GGA-PBEsol run on WTeO6, atomically thin sheet finished: unit cell dimension a = 3.764 angstrom, unit cell dimension b = 3.764 angstrom, nearest-neighbor distance averaged over all atoms = 1.846 angstrom, z_max − z_min of the atomic positions = 6.473 angstrom
GGA-PBE run on Cs2LiPb3I9 (space group P-3m1) (remark: without LO-TO splitting) finished: top zone-centre optical mode = 120 cm^-1
PET-MAD-S 1.6 (machine-learned potential) run on SnSi2Ge3 (space group Cc), -0.75% biaxial strain in the (001) plane finished: mean atomic volume = 23.3 Å^3/atom
PBE+D2 run on cubic SrTiO3 (space group Pm-3m) finished: wavenumber of the lowest-lying optical phonon at the Brillouin zone centre (negative if imaginary) = -115.1 cm^-1, average high-frequency dielectric constant = 6.266, long-wavelength index of refraction (isotropic average) = 2.503, birefringence n_∥ − n_⊥ relative to the optic axis = 0.000 [expt.: electronic permittivity = 6.1 (from refractive index squared), refractive index = 2.38 (cubic, at 656.3 nm); SrTiO3 (phase not stated): size of the birefringence = 0.001 (single crystal, 99% 18O-substituted, ferroelectric, approximate low-temperature maximum, zero field, rotating analyzer)]
r²SCAN+D3(BJ) run on In2Ga2SSe3 (space group P3m1), -1% biaxial strain in the (0001) plane finished: unit cell dimension a = 3.802 angstrom, c lattice constant = 16.49 angstrom, ρ_calc = 5.133 g/cc, nearest-neighbor distance averaged over all atoms = 2.511 angstrom, shortest center-to-vertex distance in the Ga coordination polyhedron = 2.397 angstrom, longest center-to-vertex distance in the Ga coordination polyhedron = 2.470 angstrom
optB88-vdW run on Mo3TiS5Se3 (space group P3m1) (remark: doubtful: it includes the strain energy of another functional's geometry) finished: ΔH_f = -0.86 eV atom⁻¹
PET-OMat-S (machine-learned potential) run on W3MoN4 (space group P3m1) finished: mean atomic volume = 11.9 Å^3/atom
HSE06@PBE run on B1 CsCl, -0.5% uniaxial strain along [111] finished: computed band gap = 6.29 eV [expt.: unstrained CsCl (Pm-3m): band gap = 8.2 eV]
GGA-PBE run on Sr2HfNbO6 (space group P4/mmm) finished: mean atomic volume = 13.8 Å^3/atom
PET-OMat-S (machine-learned potential) run on V8N5 (space group Cmmm) finished: ΔH_f = -0.96 eV atom⁻¹
DFT-LDA run on HfZrAl3C4 (space group P-6m2) (remark: doubtful) finished: density of states N(E) averaged over approximately E_F ± 0.4 eV = 0.106 states/eV per atom
GGA-PBEsol run on In2O3 (space group P-3m1) (remark: doubtful) finished: average high-frequency dielectric constant = 6.300, long-wavelength index of refraction (isotropic average) = 2.510 [expt.: In2O3 (Ia-3): electronic permittivity = 4.5, refractive index = 1.95 (at 1250 nm)]